CuAu6Zn in P4/mmm; r²SCAN; elastic constant (C11) 180 GPa; elastic constant (C12) 132 GPa; elastic constant (C13) 144 GPa; elastic constant (C33) 168 GPa; elastic constant (C44) 28.5 GPa; elastic constant (C66) 16.2 GPa
CaCuO2 in P21/c; r²SCAN; electron mass (along c) 1.2 m_e; electron mass (along b) 9.4 m_e